Formula, Symmetry, Functional, Remark, Formation energy referenced to the P42/mcm phases of Cs₂Ag₂TiTe₄ and K₂Ag₂TiTe₄ [meV/atom]
CsKAg2TiTe4, Pma2, SCAN, doubtful: it includes the strain energy of another functional's geometry, 5.408